bare monoclinic HfO2(-111), C atom (in C4H10N; bonded to N and 3 C) of reacted SiH2(NHtBu)2 (split into C4H12NSi (on Hf and O) and C4H10N (on Hf)), coverage 0.76 per nm² by r2SCAN ΔSCF on r2SCAN+rVV10 geometries (remark: not checked against measurements; other products may be lower) → core-level C 1s binding-energy shift (relative to C bonded to N and 3 C in gaseous SiH2(NHtBu)2) -0.50 eV, initial-state part of the C 1s shift (relative to C bonded to N and 3 C in gaseous SiH2(NHtBu)2) 0.63 eV, final-state (screening) part of the C 1s shift (relative to C bonded to N and 3 C in gaseous SiH2(NHtBu)2) -1.13 eV
intact O₂ molecule in the interstitial space of amorphous In–Ga–Zn oxide (In/Ga/Zn = 1/2/1), at a site beside a void where it rests at charge 0 as a triplet O2 molecule, with O bonded to no metal, and O bonded to no metal by DFT-HSE06 (remark: a learned potential made the glass; not checked against measurements, and a related check on crystals missed; one site in one model) → transition level ε(0/−2) measured down from the CBM 0.59 eV, transition level ε(0/−1) measured down from the CBM 0.79 eV, transition level ε(−1/−2) measured down from the CBM 0.40 eV
clean (101̄0) face of GaN, reaction NH2N(CH3)2(g) → NH2* + N(CH3)2* (dissociative adsorption; NH2 goes to the N atom and N(CH3)2 to the Ga atom) at two top atoms that surface each other across a trough (bare Ga and bare N), 1.32 nm² cell by ωB97M-V//r2SCAN+rVV10 (remark: r2SCAN+rVV10 missed its lab check on barriers) → surface reaction barrier from the adsorbed reactant, E_act 3.15 eV, relative energy of the transition state (zero = separated reactants) 0.81 eV, barrier for the reverse reaction 2.47 eV
alpha-quartz SiO₂, pair made of B incorporated on the Si sublattice and F incorporated on the O sublattice (B(Si)–F(O)), charge 0, atom: F with 1 Si at 1.59 Å, part of the defect by DFT-r2SCAN → F Bader charge q (ground state) -0.85 e
reaction H2* → 2 H* on Al-terminated RuAl(100) precovered with 14.9 F per nm², 1.07 nm² cell by harmonic transition-state theory on r2SCAN+rVV10//rev-vdW-DF2 (remark: the same calculation in rev-vdW-DF2 missed its lab check on clean surfaces' barriers; the surface itself rearranges) → log10 of the rate constant of the forward reaction in s⁻¹ at 200 °C -6.0, log10 of the rate constant of the forward reaction in s⁻¹ at 300 °C -3.2, log10 of the rate constant of the forward reaction in s⁻¹ at 400 °C -1.4, log10 of the reverse rate constant in s⁻¹ at 300 °C, per site at unit coverages -8.2, log10 γ (reaction probability per gas-phase collision with the surface, no blocking by the layer, 300 °C) -15.1
clean amorphous InGaZnO₄ surface, C atom (bonded to 3 H and Si; one of 3 alike) of intact adsorbed SiHMe3, coverage 0.86 per nm² by r2SCAN on r2SCAN+rVV10 geometries (remark: one small patch, and a learned potential made the glass; at best metastable, as a reacted form is lower) → ground-state QTAIM charge of C -0.78 e, Bader charge on core-ionised C, counting the hole's positive charge -1.43 e, extra electrons in the adsorbate's Bader volumes with the core hole relative to the ground state (overestimate of charge transfer) 0.11, difference between the highest and lowest initial-state C 1s shifts of like atoms 0.06 eV
the reaction Ti(NH)Br3* → Ti(HBr)NBr2* on N/Ti-terminated TiN(100) by harmonic transition-state theory on RPBE//rev-vdW-DF2 → log10 of the rate constant of the forward reaction in s⁻¹ at 200 °C -8.7, log10 of the rate constant of the forward reaction in s⁻¹ at 300 °C -4.8, log10 of the rate constant of the forward reaction in s⁻¹ at 400 °C -2.0
VN (P6̄m2, no. 187), interstitial H diffusion, at the highest saddle for diffusion in three dimensions, H next to 1 N, host N displaced off the lattice sites by DFT-r2SCAN → d_min(H-N) 1.03 Å, d(H–V_N) with the vacancy at the nearest ideal N site 0.82 Å, hydrogen hopping distance 2.73 Å
alpha-Al₂O₃ (R3̄c, no. 167), interstitial O (Oᵢ), in its lowest form at each charge by DFT-HSE06 (remark: it may have changed its form; not checked against measurements) → E_form(ε_biax = -2%) − E_form(ε_biax = 0), (001) plane, q = 0 348 meV
wurtzite ZnO, (0001) film at -1% biaxial strain, uniform polarization reversal through the layered hexagonal structure by DFT-r2SCAN (remark: not checked against measurements) → ferroelectric switching barrier 306.3 meV per formula unit
the reaction CH3C(C)CH2* → CH3C(C)CH* + H* on Ru(10-15) by RPBE//rev-vdW-DF2 (remark: not checked against measurements) → reaction energy relative to isolated adsorbed species, without coadsorbate interactions -0.40 eV
the intermediate in the aqueous oxidation of the Ge-Te bond of GeH2(OH)-TeGeH3 (a cluster model of GeTe) by Br2, 3 further explicit waters, etchant at 1 mol/L, multistep oxidation; at this point: with the bond whole by B3LYP-D4/C-PCM → Ge-Te bond distance (bond to the leaving group) 2.683 Å
bare Pt(111) surface, reaction MoF6 → MoF5* + F*, 1.07 nm² cell by optB88-vdW//r2SCAN+rVV10 (remark: not checked against measurements; its electronic state is in doubt) → energy change of reaction from isolated reactants to adsorbed products 0.35 eV
beta-Si₃N₄, interstitial C (Cᵢ), net spin 1 μB at charge +1 and 2 μB at charge 0, in a metastable form at charge +1 by HISS (remark: such values missed their lab check) → vertical photoluminescence energy for electron capture at charge +1 2.30 eV, vertical hole photoionization energy of the defect in charge state +1 4.32 eV
single nitrogen vacancy near the interface of fully strained Al₀.₂₅Ga₀.₇₅N on (0001)-oriented GaN, 4.2 Å into the GaN from interface 1, the Ga face, (0001), of GaN against Al0.25Ga0.75N, at a site bonded to 4 Ga by DFT-HSE06 (remark: one site in one model; a metastable level; this method missed its lab check) → ε_vert(+2→+1) − E_VBM(GaN) 1.36 eV, E(q = +1, geometry of q = +2) − E(q = +1, relaxed geometry) 0.94 eV, ε_vert(+1→+2) − E_VBM(GaN) -0.33 eV, E(q = +2, geometry of q = +1) − E(q = +2, relaxed geometry) 0.75 eV, ΔQ (+2/+1) 3.7 amu^½ Å
the gas-phase dissociation GaH(NH2)⁻ → GaH⁻ + NH2 by ωB97M-V//ωB97X-D3(BJ) (remark: not checked against measurements) → 0 K dissociation energy 3.28 eV